compound, system, method, H-N distance (bond that the reaction forms) [Å], H-N Mayer bond order (bond that the reaction forms)
pre-reaction adduct of Nb(N(CH3)2)5 and N2H4 on the gas-phase protolysis path yielding Nb(N(CH3)2)4(NH2NH) + HN(CH3)2, spin singlet, ωB97X-D3(BJ), 2.39, 0.00